hexagonal Zn4YMg (No. 191) was studied in DFT (r2SCAN), where its density of states within about 0.4 eV of the Fermi level equals 0.450 states/eV per atom.
Within DFT (LDA), hexagonal SnTi4N2O (No. 187) is found to have a density of states within about 0.2 eV of the Fermi level of 0.530 states/eV per atom.
Within r²SCAN+D3(BJ), the point defect Sb(Sn) (site 3 of 3) in trigonal Sn3TiS6Se2 (No. 156) (1-in-12 replacement) (remark: doubtful: the moment doesn't fit the electron count, so bands are partly filled on this k-mesh) is found to have a net spin moment of the cell of 0.778 μB and a largest spin moment on one atom of 0.105 μB.
Within hybrid DFT (HSE06), the point defect Hf(Mo) in tetragonal ordered W0.5Mo0.5Si (No. 99) (1-in-8 replacement) (remark: doubtful: it includes the strain energy of another functional's geometry) is found to have a substitution energy of 0.8 eV.
The point defect v(Na) (q = 0) in monoclinic InNaK2Br4 (No. 10) (cell size N_atoms = 32) was studied in DFT (LDA), where its calculated widest gap near the Fermi level equals 2.767 eV and its calculated gap between filled and empty levels equals 0.000 eV.
The (010) surface plane of monoclinic CrLiGe2O6 (No. 15) (8.5-Å-thick slab) was studied in DFT (r2SCAN), where its net magnetic moment equals 0.3 μB per atom.
La2Pd2Pt2AgGa3 (I212121) was studied in hybrid DFT (HSE06) (remark: doubtful: it includes the strain energy of another functional's geometry), where its energy of mixing from La2Pd4AgGa3 and La2Pt4AgGa3 in the P-4m2 structure equals -4.333 meV/atom.
Within r²SCAN+D3(BJ)-ATM, orthorhombic InAgSr3 (No. 63) is found to have a calculated band gap of 0.0 eV.
Within r²SCAN-L, the point defect Cd(Au) (8-fold site) in tetragonal Au3NbZr4 (No. 123) (1-in-12 replacement) (remark: doubtful: it includes the strain energy of another functional's geometry) is found to have a substitution energy of 0.8 eV.
tetragonal Zn3PtBa (No. 107) was studied in vdW-DF2, where its density of states within about 0.4 eV of the Fermi level equals 0.486 states/eV per atom.
Within DFT (r2SCAN), tetragonal Nb4TaCN4 (No. 107) is found to have a volume of 11 Å³ per atom.
The point defect Ge(Sb) in monoclinic Al6PAs4Sb (No. 6) (1-in-4 replacement) was studied in DFT-PBEsol (remark: doubtful), where its substitution energy equals 0.6 eV.
A sheet of ScPoBr (Pmmn) (1 layer) was studied in rVV10, where its electron affinity equals 4.6 eV.
hexagonal Sn3Zr5Si (No. 193) was studied in hybrid DFT (HSE06), where its density of states within about 0.4 eV of the Fermi level equals 0.457 states/eV per atom.
Within SevenNet-l3i5 (machine-learned potential), the point defect Li(Zn) in tetragonal ZnRh4Ge2 (No. 123) (1-in-4 replacement) is found to have a substitution energy of -0.4 eV.
The (10-10) surface plane of rhombohedral GaAuPd2Sc4 (No. 166) (5.4-Å-thick slab) was studied in DFT (r2SCAN), where its density of states within about 0.2 eV of the Fermi level equals 0.730 states/eV per atom.
Within DFT (r2SCAN), the (100) surface plane of tetragonal ordered Cd0.4Zn0.6Se (No. 119) (8.2-Å-thick slab) is found to have a surface energy of 0.4 J/m².
Within HISS, the (100) surface plane of monoclinic AcHO2 (No. 4) (17.0-Å-thick slab) is found to have an ionization potential of 5.8 eV.
Within DFT (r2SCAN), the (100) surface of RuNi4Al5 (C2/m) (11.8 Å film) is found to have a work function of 4.3 eV.
Within N12, orthorhombic Cd4ZnSc6Si (No. 38) (remark: doubtful: it includes the strain energy of another functional's geometry) is found to have an energy of mixing from Sc6Zn5Si and Sc6Cd5Si in the Cmmm structure of 20.62 meV/atom.
The point defect v(Ta) (q = 0) in rhombohedral ordered HfTa0.5Nb0.5C2 (No. 166) (cell size N_atoms = 32) was studied in r²SCAN+D3(BJ)-ATM+SOC (remark: doubtful: the average over energy may be far from the value at the Fermi level itself, and can even change the other way), where its density of states within about 0.4 eV of the Fermi level equals 0.270 states/eV per atom.
Within optPBE-vdW, the (001) surface of Pd7Cu4In (P-1) (13.2 Å film) is found to have a work function of 5.1 eV.
The point defect P(C) (site 1 of 2) in triclinic Ti2CN (No. 2) (1-in-6 replacement) was studied in DFT (r2SCAN), where its density of states within about 0.4 eV of the Fermi level equals 0.338 states/eV per atom.
The point defect Re(Mn) in triclinic MnCl2Br2 (No. 2) (1-in-6 replacement) was studied in r²SCAN+rVV10, where its net spin moment of the cell equals 18 μB and its largest spin moment on one atom equals 3.262 μB.
Within hybrid DFT (HSE06), the point defect Si(Rh) (q = 0) in hexagonal RhLa2Si3 (No. 191) (cell size N_atoms = 24) is found to have a density of states within about 0.4 eV of the Fermi level of 0.346 states/eV per atom.
Within TM, the (11-20) surface of HgZn2S3 (P3m1) (9.7 Å film) is found to have an ionization potential of 5.8 eV.
A neutral Sn vacancy (site 3 of 3) in La2Pd3InSn4 (P-4m2) (30-atom cell, from the pure elements) was studied in r²SCAN+SOC (remark: doubtful: it includes the strain energy of another functional's geometry), where its formation energy equals 1.1 eV.
MnV2Co4Ga (I4mm) was studied in DFT (r2SCAN), where its calculated band gap equals 0.0 eV.
The point defect Sc(Cd) in SnCdP2 chalcopyrite (1-in-8 replacement) was studied in DFT (r2SCAN), where its lattice constant a equals 5.949 Å, its lattice constant c equals 11.61 Å, its mean distance from the doped site to its 4 nearest neighbours equals 2.559 Å and its change in volume per atom equals 0.656 %.
Within hybrid DFT (HSE06), the point defect v(Ag) (q = 0) (site 1 of 2) in monoclinic SnAg2SbTe4 (No. 10) (cell size N_atoms = 32) is found to have a density of states within about 0.4 eV of the Fermi level of 0.259 states/eV per atom.
Within DFT-PBEsol, tetragonal CoYSb2 (No. 129) is found to have a transverse speed of sound in a polycrystal of 2.417 km/s and an elastic Debye temperature of 289.2 K.
Within hybrid DFT (HSE06), the point defect W(Al) (4-fold site) in θ-Al2O3 (1-in-12 replacement) is found to have a lattice constant a of 11.40 Å, a lattice constant b of 2.925 Å, a lattice constant c of 5.919 Å and a change in volume per atom of 1.505 %.